{"formula": "TiTaVRh", "sg": "No. 216", "xc": "DFT (r2SCAN)", "intrinsic resistivity at 300 K [micro-ohm cm]": 22.2}
{"formula": "WAg5", "sg": "R32", "xc": "HISS", "remark": "without LO-TO splitting", "maximum zone-center phonon frequency (no LO-TO splitting) [cm-1]": 172}